DFT results

Crystal & Case & Functional & Remark & Infrared intensity (per cell, summed over both in-plane directions) [km/mol] \\
\hline
OH-terminated amorphous SiO$_2$ (4.1 OH nm⁻²) & band of the O-H stretch of weakly hydrogen-bonded OH bonded to Hf and Si (one mode per cell) at the reacting site after the step (O)2HfCl2* + H2O → (O)2HfCl(OH)* + HCl (earlier: HfCl4 binds at O-H and loses Cl as HCl, then the grafted group loses Cl as HCl to another O-H), 1.5 nm² cell & DFT-PBEsol & not checked against measurements; one small patch, and a learned potential made the glass; the product may have lower forms; rough, from few k-points & 270 \\